DFT results

crystal & symmetry & case & functional & remark & result \\
\hline
ZrW6B7 & P-1 & close pair & HSE12 & - & D(E) averaged from about 0.4 eV below to about 0.4 eV above EF 0.277 states/eV per atom \\
Hf2PSe2 & R-3m & Nb substituting for Hf, 1 in 14 & HSE06+D3(BJ) & - & D(E) averaged from about 0.4 eV below to about 0.4 eV above EF 0.210 states/eV per atom \\
Ir2Cu3Al3 & P3m1 & neutral Ir vacancy (next to 6 Al and 5 Cu), 32-atom supercell & vdW-DF & - & D(E) averaged from about 0.4 eV below to about 0.4 eV above EF 0.358 states/eV per atom \\
Hf8C3N4 & C2/m & - & r2SCAN+D3(BJ) & - & D(E) averaged from about 0.4 eV below to about 0.4 eV above EF 0.230 states/eV per atom \\
A15 V3Au & - & Zr substituting for vanadium, 1 in every 24 substituted & r2SCAN & doubtful & D(E) averaged from about 0.4 eV below to about 0.4 eV above EF 1.060 states/eV per atom; spin polarization P close to the Fermi level 9.36 %; total magnetization of the cell 5.997 μB; highest spin moment of any atom 1.460 μB \\
TaPt & Pmma & neutral Pt vacancy (site 1 of 2), 24-atom supercell & HSE06 & - & D(E) averaged from about 0.4 eV below to about 0.4 eV above EF 0.416 states/eV per atom \\
Pt3Al & I4/mcm & W substituting for Pt (site 1 of 2), 1 in 24 & r2SCAN & - & D(E) averaged from about 0.4 eV below to about 0.4 eV above EF 0.486 states/eV per atom \\
MoMnCo2 & P4/mmm & Zn substituting for Mn, 1 in every 8 substituted & r2SCAN & doubtful & D(E) averaged from about 0.4 eV below to about 0.4 eV above EF 0.703 states/eV per atom; spin polarization P close to the Fermi level 1.83 %; total magnetization of the cell 6.108 μB; highest spin moment of any atom 3.323 μB \\
Ta3W3Mo & R3m & Re substituting for Mo, 1 in every 4 substituted & TM & - & D(E) averaged from about 0.4 eV below to about 0.4 eV above EF 0.584 states/eV per atom \\
La6Sb3As2Te & C2/m & neutral La vacancy (next to 3 As and 3 Sb), 36-atom supercell & r2SCAN+SOC & - & D(E) averaged from about 0.4 eV below to about 0.4 eV above EF 0.195 states/eV per atom \\
RuCo2CuAl4 & R-3m & neutral Co vacancy, 32-atom supercell & HSE06 & - & D(E) averaged from about 0.4 eV below to about 0.4 eV above EF 0.360 states/eV per atom \\
Sn2Si5C2Ge5 & P1 & - & HSE06 & - & D(E) averaged from about 0.4 eV below to about 0.4 eV above EF 0.086 states/eV per atom \\
La2Pt3Zn2 & P21/m & neutral La interstitial, 28-atom cell & r2SCAN & - & D(E) averaged from about 0.4 eV below to about 0.4 eV above EF 0.504 states/eV per atom \\
Pt2AgIrCu4Al12 & Cm & - & r2SCAN & - & D(E) averaged from about 0.4 eV below to about 0.4 eV above EF 0.179 states/eV per atom \\
MgLa3Al2 & P4/mmm & Zn substituting for Al, 1 in 8 & OFR2 & - & D(E) averaged from about 0.4 eV below to about 0.4 eV above EF 0.782 states/eV per atom \\
Ba2Pd3Ga4Sn & C222 & - & r2SCAN+SOC & - & D(E) averaged from about 0.4 eV below to about 0.4 eV above EF 0.518 states/eV per atom \\